DFT results

Task: estimate the r²SCAN result for hexagonal TiSiC$_2$ (P6$_3$mc).
Answer: compression modulus 189 GPa